DFT results

Sb_Sn in a sheet of HfSnS2Se2 (25% Sb doping) was studied in DFT-r2SCAN, where its density of states within about 0.4 eV of the Fermi energy equals 0.106 states/eV per atom.

monoclinic InAg2AuO2 (space group #11) was studied in PW91, where its density of states within about 0.4 eV of the Fermi energy equals 0.144 states/eV per atom.

Within rSCAN, θ-Al2Cu (space group #140) is found to have a density of states within about 0.4 eV of the Fermi energy of 0.326 states/eV per atom.

Within DFT-PBEsol, InAl5 (space group C2/m) is found to have a density of states within about 0.4 eV of the Fermi energy of 0.426 states/eV per atom.

Within DFT-PBEsol, orthorhombic Co2NiSi6 (space group #71) is found to have a density of states within about 0.4 eV of the Fermi energy of 0.244 states/eV per atom.

rhombohedral MgSnAs2 (space group #160) was studied in r2SCAN+D3(BJ) (remark: doubtful), where its density of states within about 0.4 eV of the Fermi energy equals 0.061 states/eV per atom.

Within r2SCAN+D3(BJ)+SOC, rhombohedral HfZrC2 (space group #166) (remark: doubtful) is found to have a density of states within about 0.4 eV of the Fermi energy of 0.118 states/eV per atom.

Within DFT-PBE, Zr_W in orthorhombic WMoN2 (space group #25) (site fraction 1/8) is found to have a density of states within about 0.4 eV of the Fermi energy of 0.506 states/eV per atom.

Within LAK, hexagonal SrAlSi (space group #187) is found to have a density of states within about 0.4 eV of the Fermi energy of 0.349 states/eV per atom.

Within DFT (LDA), Cu substituting for Mn (next to 2 N) in Mn6Ga2CN (space group P4/mmm) (16.7% Cu) is found to have a density of states within about 0.4 eV of the Fermi energy of 0.805 states/eV per atom, a DOS spin polarization near E_F of -23.13 %, a net spin magnetisation per cell of 6.79 Bohr magnetons and a maximum site-projected spin moment of 1.705 Bohr magnetons.

orthorhombic Nb2WVO8 (space group #35) was studied in DFT-PBEsol (remark: not the ground state), where its density of states within about 0.4 eV of the Fermi energy equals 0.385 states/eV per atom, its DOS spin polarization near E_F equals 12.19 % and its maximum site-projected spin moment equals 1.220 Bohr magnetons.

Within DFT-PBE, monoclinic ScNbAl2Sb2 (space group #6) is found to have a density of states within about 0.4 eV of the Fermi energy of 0.401 states/eV per atom.

V_La^{×} in hexagonal LaZn3Si2 (space group #191) (36 atoms per supercell) was studied in DFT-PBE, where its density of states within about 0.4 eV of the Fermi energy equals 0.374 states/eV per atom.

Within optB86b-vdW, Hf_Sc in tetragonal ScSn2 (space group #141) (25% Hf doping) is found to have a density of states within about 0.4 eV of the Fermi energy of 0.435 states/eV per atom.

Within DFT-PBE, orthorhombic AgCuAs2S2 (space group #31) is found to have a density of states within about 0.4 eV of the Fermi energy of 0.095 states/eV per atom.

Within DFT-PBE, Sb_Mg (next to 2 P and 2 Se) in tetragonal Mg4P2Se (space group #123) (site fraction 1/16) is found to have a density of states within about 0.4 eV of the Fermi energy of 0.342 states/eV per atom.

Sb_Te (next to 3 Ti) in trigonal HfTiSe2Te2 (space group #156) (site fraction 1/8) was studied in PBE+D3(BJ), where its density of states within about 0.4 eV of the Fermi energy equals 0.394 states/eV per atom.

tetragonal FeCo2Ni (space group #123) was studied in WC, where its density of states within about 0.4 eV of the Fermi energy equals 0.921 states/eV per atom, its DOS spin polarization near E_F equals -51.26 % and its maximum site-projected spin moment equals 2.633 Bohr magnetons.

Within SCAN, tetragonal TiRhCoAl (space group #99) is found to have a density of states within about 0.4 eV of the Fermi energy of 0.645 states/eV per atom.

Within DFT-PBEsol, V_Mn^{×} in tetragonal CsMn2P2 (space group #139) (25 atoms per supercell) is found to have a density of states within about 0.4 eV of the Fermi energy of 0.629 states/eV per atom, a DOS spin polarization near E_F of -45.57 %, a net spin magnetisation per cell of 16.08 Bohr magnetons and a maximum site-projected spin moment of 1.728 Bohr magnetons.

trigonal CaAl2Ge2 (space group #164) was studied in DFT (LDA), where its density of states within about 0.4 eV of the Fermi energy equals 0.128 states/eV per atom.

Ca substituting for Ba in BaPtSi3 (space group I4mm) (1 in 5) was studied in revPBE, where its density of states within about 0.4 eV of the Fermi energy equals 0.319 states/eV per atom.

Within DFT-PBEsol, orthorhombic LaMg4 (space group #69) is found to have a density of states within about 0.4 eV of the Fermi energy of 0.756 states/eV per atom.

Within r2SCAN+D3(BJ), P substituting for Se (site 7 of 8) in Ta3MoSe8 (space group Cm) (6.25% P) (remark: doubtful: the cells may differ in a second way, such as a distortion that only some of them made, so their differences needn't come from the stated change) is found to have a density of states within about 0.4 eV of the Fermi energy of 0.491 states/eV per atom.